Si on Zr's site in monoclinic ZrO2 (P21/c) (charge -1, spin 1/2, about C1 symmetry, nucleus: Zr with 7 O at 2.04 to 2.28 Å, 3.46 Å from the atom with the most spin) was studied in r2SCAN on HSE06 geometries (remark: the isotropic part is numerically unsure by about 3 MHz; the isotropic part lacks core polarization; in a test radical the isotropic part was over 25% off the all-electron value), where its ⁹¹Zr isotropic hyperfine coupling constant equals -7.22 MHz.

Within r2SCAN on HSE06 geometries, La on Zr's site in HfZrO4 (Pc) (polar orthorhombic phase, Hf and Zr in alternate (001) planes, charge 0, spin 1/2, about C1 symmetry, nucleus: Zr with 7 O at 2.02 to 2.28 Å, 2.12 Å from the atom with the most spin) (remark: a lower, rearranged state exists; the isotropic part is numerically unsure by about 3 MHz; the isotropic part lacks core polarization; in a test radical the isotropic part was over 25% off the all-electron value) is found to have a ⁹¹Zr isotropic hyperfine coupling constant of 12.9 MHz.